DFT results

When Bi2Ca4O (I4/mmm) (+3% biaxial strain parallel to (100)) is calculated with PET-OMat-S (machine-learned potential), the cell volume per atom is 28.2 A^3/atom.
When NiIrSr (Imma) (uniaxial strain ∥ [100]: -0.8%) is calculated with HSE12s+SOC, the N(E) within ~0.2 eV of EF is 0.455 states/eV per atom.
When NbTaN2 (P-3m1) (-0.75% biaxial strain parallel to (11-20)) is calculated with r2SCAN, the N(E) within ~0.2 eV of EF is 0.261 states/eV per atom, the Fermi velocity averaged over the Fermi surface is 4.475 10⁵ m/s, the energy relative to the unstrained structure is 2.394 meV/atom and the average in-plane normal stress (+ tensile, − compressive) is -4.586 GPa.
We ran MGGAC on AlIn4P4Sb (Imm2) and found that its me* is 0.15 m_e.
When Ti5VC6 (C2/m) (-0.75% biaxial strain parallel to (100)) is calculated with PBEsol, the N(E) within ~0.4 eV of EF is 0.256 states/eV per atom, the energy relative to the unstrained structure is 2.117 meV/atom and the average in-plane normal stress (+ tensile, − compressive) is -4.503 GPa.
When CdV4O10 (Amm2) (uniaxial strain ∥ [001]: +0.75%) is calculated with SevenNet-0 (machine-learned potential), the cell volume per atom is 15.7 A^3/atom.
When LuCuCdAs2 (P3m1) is calculated with PET-MAD-S 1.6 (machine-learned potential), the lowest optical phonon frequency at Γ (imaginary shown as negative) is 61.14 cm^-1.
When Bi2RhIrBa2F2 (P-4m2) is calculated with HSE06, the computed bandgap is 0.00 eV.
We ran HSE06 on BiNb2N6 (C2/m) (in the unit cell of Nb2BiO6) and found that its computed bandgap is 0.00 eV.
We ran PBEsol on Ga4Al3NP6 (R3m) and found that its hole effective mass mh* harmonically averaged over directions is 0.270 m_e.
When RhCoHf2 (P4/mmm) is calculated with LDA, the N(E) within ~0.2 eV of EF is 0.930 states/eV per atom and the Fermi velocity averaged over the Fermi surface is 4.107 10⁵ m/s.
When benzonitrile (Pc) is calculated with rVV10, the me* is 2.20 m_e.